{"formula": "clean (110) facet of Mo", "case": "reaction MoO2(acac)2 → MoO(acac)2* + O* (MoO2(acac)2 = bis(acetylacetonato)dioxomolybdenum), supercell area of 1.54 nm²", "xc": "RPBE//r2SCAN+rVV10", "remark": "r2SCAN+rVV10 missed its lab check on barriers; a higher saddle may lie on the way; a lower path may exist; an unconfirmed saddle; other bonds change too", "apparent activation energy relative to the separated reactants [eV]": -2.29, "greatest barrier out of a local minimum on the reaction path [eV]": 0.01}